Calculated properties

Crystal; Space group; System; measured; Method; Remark; Result
CsCo2S2(100) surface; I4/mmm, No. 139; 7.4 Å thick film; -; DFT-PBEsol; -; "mean nearest-neighbour (NN) spacing 2.401 angstrom; slab thickness d between the centres of the outermost atoms 6.094 angstrom; closest atom–atom distance 2.057 angstrom"
BaSr3Sb4H4; P1; -; -; hybrid DFT (HSE06); doubtful: it includes the strain energy of another functional's geometry; E_form -0.7 eV per atom
Ti2AlC MAX phase; P63/mmc, No. 194; tin atom occupying an aluminum lattice site, with 12.5% tin; -; HSEsol; -; DOS near E_F (about ±0.4 eV) 0.262 states/eV per atom
NbSn3S8; P3m1, No. 156; bromine atom occupying a sulfur lattice site (site 3 of 8), 1 of 24 replaced; -; r2SCAN+D3(BJ); -; DOS near E_F (about ±0.4 eV) 0.278 states/eV per atom
Sc2Ni6Ge; C2/m, No. 12; -; -; DFT (r2SCAN); -; average distance from Ni to its 9 nearest neighbors 2.501 angstrom
MgIn2As2(11-20) surface; P63/mmc, No. 194; 8.1 Å thick film; -; hybrid DFT (HSE06); -; theoretical bandgap energy 0.5 eV
NbMo2ReS8; Pmm2, No. 25; phosphorus atom occupying a sulfur lattice site (next to 1 Mo and 2 Re), 1 of 16 replaced; -; rVV10; -; DOS near E_F (about ±0.4 eV) 0.325 states/eV per atom
CrIr3; Pmmn, No. 59; neutral iridium monovacancy (site 2 of 2), Cr-rich environment, 32 atoms per supercell; -; DFT (r2SCAN); -; E_form 2.3 eV
silicon(IV) selenide (SiSe2); P21/c, No. 14; tungsten atom occupying a silicon lattice site (site 2 of 2), 1 of 8 replaced; undoped SiSe2 (phase not stated): band gap 2.4 eV; DFT (LDA); -; "theoretical largest gap near E_F 0.866 eV; theoretical E_LUMO − E_HOMO 0.352 eV"
ZnTe; R-3m; sheet, 3 layers; bulk ZnTe (zincblende, F-43m): band gap 2.28 eV (300 K); HSE06+D3; -; theoretical bandgap energy 1.8 eV
Zn4SSe2Te; R3m, No. 160; -; -; DFT-PBEsol; -; wavenumber of the lowest-lying optical phonon at the Brillouin zone centre (negative if imaginary) 37.89 1/cm
strontium nitride hydride (Sr2NH); R-3m, No. 166; neutral strontium monovacancy, 28-atom simulation cell; -; SOGGA11-X; doubtful; theoretical largest gap near E_F 2.238 eV
Rb4SSe(11-20) surface; R-3m, No. 166; 5.5 Å thick film; -; DFT (r2SCAN); -; electron affinity χ 1.1 eV
MgSc2O; R3m; (11-20) surface, 8.0 Å film; -; DFT (LDA); -; DOS near E_F (about ±0.2 eV) 0.960 states/eV per atom
CoPdNi2(100) surface; I-4m2, No. 119; 5.4 Å thick film; -; HISS; doubtful: the cells may be in different spin or electronic states, so their differences needn't come from the stated change; "DOS near E_F (about ±0.2 eV) 0.217 states/eV per atom; spin polarisation of the electronic states near the Fermi level -2.49 %; maximum local spin moment 2.033 μ_B"
pyrochlore mercury pyroantimonate; -; neutral oxygen monovacancy (4-fold site), 44-atom supercell, referenced to the pure elements; -; SevenNet-l3i5+D3(BJ) (machine-learned potential); -; E_form 2.2 eV
TiMo2Al8; Cm, No. 8; -; -; TM; -; DOS near E_F (about ±0.4 eV) 0.441 states/eV per atom
D03 Fe3Ga; Fm-3m; Ca substituting for Fe (next to 4 Fe and 4 Ga), 1 in 24; -; MS-B86bl; doubtful; total magnetization of the cell 52.62 μ_B
ZrMoSi4C6; Pmm2, No. 25; scandium atom occupying a zirconium lattice site, 1 of 4 replaced; -; PET-OMAD-S (machine-learned potential); -; substitutional energy -0.1 eV
LiAuC2; P-6m2; (11-20) surface, 16.9 Å film; -; DFT (r2SCAN); -; electron affinity χ 4.8 eV
Mg4YCu; Cmmm, No. 65; manganese atom occupying a magnesium lattice site (site 6 of 6), 1 of 32 replaced; -; PET-OMat-S (machine-learned potential); -; substitutional energy 0.8 eV
1T-hafnium(IV) selenide; P-3m1, No. 164; -; band gap 1.1 eV; CAM-B3LYP; -; "theoretical largest gap near E_F 3.730 eV; theoretical E_LUMO − E_HOMO 3.730 eV"
CrFeCo2; I-4m2, No. 119; -; -; PBEsol+DMFT; -; "maximum long-time d-shell magnetic moment in the paramagnetic phase 0.743 μ_B; max. instantaneous d moment 2.070 μ_B; mass enhancement factor 1.736"
AgAuGa2Se4; I-4, No. 82; silicon atom occupying a gallium lattice site (site 1 of 2), 1 of 10 replaced; -; SG4; -; theoretical E_LUMO − E_HOMO 0.000 eV
Pb4AsI5; P-1; neutral Pb vacancy (next to 1 As and 5 I), 30-atom cell, from the pure elements; -; DFT (r2SCAN); doubtful; E_form 2.3 eV
Ti5Si3O; P63/mcm, No. 193; neutral nitrogen interstitial, 36-atom supercell, referenced to the pure elements; -; OFR2; doubtful: it includes the strain energy of another functional's geometry; E_form -0.4 eV
Co6TiSi4; P-6m2; -; -; r2SCAN-L; -; DOS near E_F (about ±0.4 eV) 0.760 states/eV per atom
YCu4Ga6; P-6m2, No. 187; silicon atom occupying a gallium lattice site (12-fold site), with 16.7% silicon; -; hybrid DFT (HSE06); -; DOS near E_F (about ±0.4 eV) 0.257 states/eV per atom
YRhPdZn(110) surface; F-43m, No. 216; 6.8 Å thick film; -; DFT (r2SCAN); -; "mean nearest-neighbour (NN) spacing 2.713 angstrom; slab thickness d between the centres of the outermost atoms 4.912 angstrom; closest atom–atom distance 2.629 angstrom"
Hf6FeNi; C2/m, No. 12; neutral hafnium monovacancy (12-fold site), 32-atom supercell, referenced to the pure elements; -; hybrid DFT (HSE06); doubtful: it includes the strain energy of another functional's geometry; E_form 2.6 eV
Rb2TiCl4Br2; I4/mmm; S substituting for Cl, 1 in 16; -; N12-SX; -; "theoretical largest gap near E_F 2.016 eV; theoretical E_LUMO − E_HOMO 2.016 eV; total magnetization of the cell 1 μ_B; maximum local spin moment 0.498 μ_B"
Na4MgZnCl4Br4; Immm, No. 71; -; -; WC; doubtful: it includes the strain energy of another functional's geometry; E_form -1.7 eV per atom